Simulation summary

## gas-phase dissociation AlMe2(OH2)⁻ (in loosely held pieces) → AlMe(OH2)⁻ (as loosely held pieces) + CH3
ωB97M-V//ωB97X-D3(BJ) results
remark: not checked against measurements
dissociation energy D_0: 2.98 eV

## clean Ta(110), ordered monolayer of the carboxylic acid C9H18O2 (R-COOH → RCOO* + ½ H2, R = octyl), 2-molecule cell, 5.21 molecules/nm²
r2SCAN+rVV10 on rev-vdW-DF2 geometries results
remark: this kind of calculation missed its lab check; such changes were mostly too negative; a carboxylate has bent over, and binds through its carbon too
change in work function after coating (Δφ): -1.73 eV

## Mo (Im-3m), dissolved Li
optB86b-vdW on r2SCAN geometries results
remark: the same calculation in r2SCAN missed its lab check on differences between solutes
equilibrium activation energy for diffusion by the vacancy mechanism, relative to its most stable site: 4.11 eV

## amorphous multicomponent oxide with In, Ga and Zn cations in a mole ratio of 1:1:2, In atom (bonded to 6 O at 2.04 to 2.26 Å), pristine structure from quench run 1
LAK on r2SCAN geometries results
remark: such values missed their lab check, which had only other elements; a learned potential made the glass
¹¹⁵In nuclear quadrupole coupling constant (C_Q): -157 MHz

## ruthenium vacancy on the Al/Ru-terminated (110) face of Ru2Al3 in the Os2Al3 structure, ideal bulk termination
r2SCAN + transition-state theory with r2SCAN vibrations results
remark: this method missed its lab check on pure metals' adatoms; uses lower magnetic states in which it wasn't relaxed; this ideal face wouldn't be stable in equilibrium
base-10 logarithm of the defect diffusion coefficient (cm²/s) parallel to [-110] at 300 °C: -18.4
log10 of the mass-transfer surface diffusivity δ_s·D_s in cm^3/s along [-110] at 100 °C, stoichiometric composition: -41.9
log10 of the mass-transfer surface diffusivity δ_s·D_s in cm^3/s along [-110] at 300 °C, stoichiometric composition: -30.9
log10 of the mass-transfer surface diffusivity δ_s·D_s in cm^3/s along [-110] at 400 °C, stoichiometric composition: -27.8

## (001)-stacked superlattice of perovskite-structured SrTiO3 and LaAlO3, alternating 3 and 1 cation layers, zero stress, space group P4bm, pseudocubic axes with a ≤ b
GGA-PBEsol results
remark: the same calculation in PBEsol on the r2SCAN+rVV10 structure missed its lab check
a-axis high-frequency permittivity ε_∞: 5.82
high-frequency dielectric constant along b: 5.82
ε_∞ along c: 5.56

## amorphous In-Ga-Zn oxide (In:Ga:Zn = 1:3:2), O atom (neighbours Zn at 1.88 Å (which has 4 O), Zn at 1.95 Å (4 O), In at 2.12 Å (5 O)), defect-free, quenched sample 2, 1 eV broadening, energy scale calibrated to ZnO's measured peak
LAK with a full core hole on r2SCAN geometries results
remark: such values missed their lab check; a learned potential made the glass
O K-edge absorption onset at a cross section of 0.25 Mb: 530.95 eV
intensity-weighted mean energy of the O K-edge absorption (528–548 eV): 538.49 eV
position of the 1st of 5 absorption peaks at the O K edge: 532.2 eV
photon energy of O K-edge absorption peak 2 of 5: 535.0 eV
E_peak (O K-edge absorption, peak 3 of 5): 538.1 eV
X-ray absorption peak energy E_p (O K edge, 4th of 5 peaks): 540.6 eV

## non-crystalline Si3N4 with 4.3 surface NH2 and 4.3 surface NH per square nanometer, reaction [C5H7O2]* + Hf(NO3)4 → NO3* + [C5H7O2]Hf(NO3)3 at a full inhibitor layer of acetylacetone (enol) (bound by Hacac + NH2* → C5H7O2* + NH3; 3.4 per nm²), less one molecule per cell,, cell footprint 1.16 nm², gas pressure set to 10 Pa
transition-state theory on HSE06-D3(BJ)//r2SCAN+rVV10 results
remark: not checked against measurements; from a constrained structure, not a true saddle; its edge-sharing tetrahedra may be unusually reactive; one patch of a glass that a learned potential made; the separated products may be too high; the slab has a lower form; with estimated vibrations
log10(r_net / s⁻¹) per site at 150 °C, competing reactions neglected: -22.0
log10(r_net / s⁻¹) per site at 250 °C, competing reactions neglected: -18.2
log10(r_net / s⁻¹) per site at 350 °C, competing reactions neglected: -15.9